Calculated properties

Formula & Space group & Functional & Result \\
\hline
CsH$_2$Te & Cmcm & r2SCAN+rVV10 & 5p orbital population per Cs atom (occupied states) 6.0; Cs 5p-band center vs. E$_F$ (occupied states) -10.04 eV; 1s orbital population per H atom (occupied states) 1.0; H 1s-band center vs. E$_F$ (occupied states) -8.66 eV; 5s orbital population per Te atom (occupied states) 1.9; Te 5s-band center vs. E$_F$ (occupied states) -11.02 eV \\
CoTaTe$_2$ & P2$_1$/c & r2SCAN+rVV10 & 5p orbital population per Te atom (occupied states) 4.2; Te 5p-band center vs. E$_F$ (occupied states) -3.61 eV \\
MgCl$_2$·4H$_2$O & Pbcn & r2SCAN+rVV10 & 2p orbital population per O atom (occupied states) 5.1; centroid of the occupied O 2p PDOS (E$_{VBM}$ = 0) -3.56 eV; 1s orbital population per H atom (occupied states) 0.4; centroid of the occupied H 1s PDOS (E$_{VBM}$ = 0) -6.27 eV; 3p orbital population per Cl atom (occupied states) 5.7; centroid of the occupied Cl 3p PDOS (E$_{VBM}$ = 0) -0.54 eV \\
Sr$_6$FeTi$_3$O$_{14}$ & P4mm & r2SCAN+U & 3d orbital population per Fe atom (occupied states) 5.6; Fe 3d-band center vs. E$_F$ (occupied states) -6.27 eV; 3d orbital population per Ti atom (occupied states) 1.9; Ti 3d-band center vs. E$_F$ (occupied states) -3.97 eV; 2p orbital population per O atom (occupied states) 5.1; O 2p-band center vs. E$_F$ (occupied states) -2.80 eV \\